First-principles data

HSE06 run on hexagonal KNbO2 (P6_3/mmc, No. 194) finished: calculated direct gap Eg^dir = 2.45 eV, calculated band gap in the presence of spin-orbit coupling = 2.10 eV